Sr₂OCl₂(130) slab in Ibam by DFT (r2SCAN) -> specific surface energy 0.44 J m⁻²
W₃VMg₃Cs₃O₁₆ in R3c by r2SCAN+U -> computed minimum vertical gap between the valence and conduction bands 4.50 eV